{"compound": "sulfur segregated at the W(001)∥TiN(001) coincidence interface", "system": "A = 0.80 nm² per solute, coincidence lattice of 8:9 surface meshes, azimuthal rotation 45°, TiN strained by -0.2% and -0.2%", "method": "r2SCAN meta-GGA", "remark": "not checked against measurements; an idealized interface, with no sites tried inside the TiN", "free-surface segregation energy from a substitutional site in bulk W (negative if bound) (solute on the TiN fracture surface) [eV]": -3.75}